Simulation summary

[PET-OMAD-S (machine-learned potential)] In2AlP3 (Pm), Si substituting for Al (site 2 of 2), 1 in 4: substitution energy = 1.06 eV
[r²SCAN+rVV10] Co₂AuS₄ (I4₁/amd, #141), Cu_Au defect, substituted fraction x = 1/4: DOS near EF (about ±0.4 eV) = 0.425 states/eV per atom
[DFT (PBEsol)] ErMn₂Si₂(100) surface (I4/mmm, #139), film 5.7 angstroms in thickness: DOS near EF (about ±0.2 eV) = 1.899 states/eV per atom, spin polarisation of the electronic states near the Fermi level = -76.74 %, largest atomic spin magnetic moment = 2.548 μ_B
[DFT (PBEsol)] Y₄Ga₂O (I4/mmm, #139): C33 = 125.7 GPa, C44 = 32.94 GPa, polycrystalline Poisson's ratio ν (Hill average) = 0.255, polycrystalline longitudinal elastic wave velocity vl = 5.074 km/s, aggregate shear-wave velocity VS = 2.911 km/s, Debye temperature derived from elastic moduli = 341.9 K